GGA-PBEsol run on PtPd₂Te₃Se₃ (space group P3m1, no. 156) finished: bulk modulus B0 = 74 GPa
GGA-PBEsol run on CsBaIrH6 (space group F-43m) finished: bulk modulus B0 = 31 GPa
rVV10 run on Ge₂SbSe₃ (space group P2₁/m, no. 11) finished: bulk modulus B0 = 24 GPa
rVV10 run on Hf₂ZrSnS₈ (space group C2/m, no. 12) finished: bulk modulus B0 = 37 GPa
PET-OMat-S (machine-learned potential) run on MgZn₇S₄Se₄ (space group P3m1, no. 156) finished: bulk modulus B0 = 60 GPa
GGA-PBEsol run on Ca₃W₂N₆ (space group I4/mmm, no. 139) finished: bulk modulus B0 = 150 GPa
EAM (force field) run on Ti₂Mo₆Al (space group C2/m, no. 12) finished: bulk modulus B0 = 166 GPa
GGA-PBEsol run on cubic antiperovskite Ca3GeO (space group Pm-3m) finished: bulk modulus B0 = 63 GPa
PET-OMat-S (machine-learned potential) run on Ta₅WMo₆ (space group Immm, no. 71) finished: bulk modulus B0 = 232 GPa
SevenNet-l3i5 (machine-learned potential) run on Zr3Mn3Ir3Si2Ge (space group Imm2) finished: bulk modulus B0 = 182 GPa
MACE-MPA-0 (machine-learned potential) run on chalcopyrite ZnGeSb₂ (space group I4̄2d, no. 122) finished: bulk modulus B0 = 48 GPa
EAM (force field) run on Ti₃MoAlCo (space group Amm2, no. 38) finished: bulk modulus B0 = 115 GPa